Zn₁₅Hf₁₆OsO₄₈ (space group P1, No. 1); r2SCAN; mean atomic volume: 11.6 A^3/atom
BeTe (space group P4₂/mnm, No. 136); r²SCAN+rVV10; heat of formation: -0.38 eV atom⁻¹